First-principles data

oxidative addition Co(CO)$_{2}$(NO)(g) + Si$_{2}$H$_{6}$(g) → Co(SiH$_{3}$)$_{2}$(CO)$_{2}$(NO)(g) by ωB97X-D3(BJ) (remark: spin-contaminated) → entropy of the singlet transition state for step 2 of 2 relative to the separated reactants at 298 K and 1 bar -186.4 J/(mol K), ZPE(TS) − ΣZPE(separated reactants) for step 2 of 2 on the singlet path 12.9 kJ mol⁻¹
quartz (silicon dioxide) in P3$_{2}$21, Sn-on-Si substitution paired with a C-on-O substitution, charge +1, spin 1/2, about C1 symmetry, nucleus: O with 1 C at 1.42 Å, 1 Si at 1.70 Å and 1 Sn at 2.30 Å, part of the defect, 1.42 Å from the atom with the most spin by PBEsol on HSE06 geometries (remark: this charge is never the stable one) → isotropic hyperfine interaction with the oxygen-17 nucleus 2.08 MHz, ¹⁷O dipolar hyperfine coupling T (A∥ = a$_{iso}$ + 2T) -9.36 MHz, ¹⁷O NQCC -8.22 MHz, site spin magnetisation (Voronoi-cell integration) 0.059 electrons
H interstitial in 4:1:1 (In:Ga:Zn) amorphous In-Ga-Zn oxide by HSE (remark: a learned potential made the glass; not checked against measurements; the RPA puts such levels lower in energy; some of its traps are shallow in r2SCAN, and may ionise in a larger cell) → SD over samples of the (+1/-1) charge-transition level between the most stable sites of each charge 0.11 eV
BBB* → B2* + B* on the Si-terminated NbSi$_{2}$(10$\bar{1}$2) surface by RPBE//rev-vdW-DF2 (remark: the surface itself rearranges; the saddle has no imaginary mode on a rigid slab) → forward barrier E$_{a}$,fwd, referenced to the adsorbed reactant 0.44 eV
WSi2 in I4/mmm, dissolved Co, rich limits set by the pure elements or spontaneous vacancies, ignoring other compounds by optB86b-vdW on r²SCAN geometries (remark: the same calculation in r2SCAN missed its lab check; may not be converged with the cell's size; the lone guest isn't fully relaxed; this route is in doubt) → equilibrium activation energy for diffusion by the W vacancy mechanism, relative to its most stable site (W-rich limit) 8.98 eV, equilibrium activation energy for diffusion by the Si vacancy mechanism, relative to its most stable site (W-rich limit) 1.86 eV, equilibrium activation energy for diffusion by the W vacancy mechanism, relative to its most stable site (Si-rich limit) 7.94 eV, equilibrium activation energy for diffusion by the Si vacancy mechanism, relative to its most stable site (Si-rich limit) 3.58 eV
OH-terminated α-Al$_{2}$O$_{3}$(0001) with a bridging-OH coverage of 15.3 per nm², reaction O-H* + O-Zr(NMe2)3* → (O)2Zr(NMe2)2* + HNMe2 (later ligand exchange; following O-H* + Zr(NMe2)4 → O-Zr(NMe2)3* + HNMe2; the grafted Zr is bonded to one O and two OH of the surface), 1.37 nm² surface cell by RPBE//r²SCAN+rVV10 (remark: r2SCAN+rVV10 missed its lab check on barriers) → energy barrier 0.19 eV, E$_{b}$,rev referenced to the adsorbed products 0.34 eV, energetic span δE, max(E$_{j}$ − E$_{i}$) with state j after state i, desorption included 0.19 eV
NH$_{2}$ adlayer on the Si-terminated RhSi(011) surface (MnP-type structure, axes b < a < c), surface cell area 1.58 nm² by rev-vdW-DF2 (remark: lies above a mixture of thinner and denser layers in rev-vdW-DF2) → work function for an areal density of 6.3 adsorbates per nm² 3.52 eV, q$_{Bader}$ per adsorbate (average, 6.3 nm⁻²) -0.69 e
the gas-phase dissociative ionization e⁻ + CF3COMe → CF3CO⁺ + CH3 + 2 e⁻, parent molecule: 1,1,1-trifluoroacetone by B2GP-PLYP-D3(BJ)//ωB97X-D3(BJ) (remark: this method's mean absolute error is over its lab check's limit) → minimum energy thermochemically required for the reaction at 0 K 12.30 eV